compound, space group, system, functional, remark, result, measured
PbSnS2, Pmc21, -, PBE, -, lattice constant a 4.127 Å; lattice constant b 4.364 Å; lattice constant c 11.75 Å; density 6.120 g/cm³; mean distance to the nearest neighbour 2.681 Å; shortest distance between two atoms 2.602 Å, "PbSnS2 (teallite, Pnma): density 6.4 g/cm³"
Ti2SiTe6 (010), "C2/m, no. 12", thickness t = 3.6 Å, revPBE, doubtful: it includes the strain energy of another functional's geometry, surface energy 0.10 J/m², -
ordered PbSe0.5Te0.5 (11-20), "R-3m, no. 166", thickness t = 9.0 Å, RPBE, -, ionization energy 4.71 eV, -
NiPt (11-20), "R-3m, no. 166", thickness t = 8.0 Å, LDA, -, surface energy 2.60 J/m², -
C15 YIr2, Fd-3m, "neutral Ir-on-Y antisite, 24-atom cell", r²SCAN, -, density of states within about 0.4 eV of the Fermi level 0.811 states/eV per atom, -
Cd2Mg2S3Te, Pm, -, PET-MAD-S 1.6 (machine-learned potential), -, elastic Debye temperature 231.3 K, -
In5AlN4As2, "Cm, no. 8", "Zn_In center (next to 4 N), 1/15 substitution", PBEsol, -, lattice constant a 6.519 Å; lattice constant b 11.00 Å; lattice constant c 6.463 Å; mean distance from the doped site to its 4 nearest neighbours 2.345 Å; change in volume per atom 0.255 %, -
VCoNiSi3, "R3m, no. 160", -, HSE03, -, calculated smallest direct gap 1.241 eV, -